According to r2SCAN+rVV10, Si-doped tetragonal HfO2 (P42/nmc) with 6.25% of the cation sites substituted (film constrained in plane to the (001) net of the polar phase, biaxially strained by +1%, own lowest-energy orientation, alloy modeled by one Hf30Si2O64 SQS) (remark: the tetragonal cell is distorted, and is tetragonal only on average) has a mean Bader charge of Si of 3.31 e, a mean Bader charge of Hf of 2.73 e and a mean Bader charge of O of -1.38 e.